Simulation summary

Formula  Space group  Method  Formation energy from the elements [eV/atom]
cubic Al1 Cu1 Rh1 Ti1  No. 216  BEEF-vdW  -0.61
orthorhombic Ba1 F6 Ge2  No. 71  optB88-vdW  -2.82
orthorhombic Cu4 S2 Te2 Ti1  No. 42  r²SCAN+SOC  -0.51
cubic Ge3 Sn5  No. 215  PET-OMAD-S (machine-learned potential)  0.04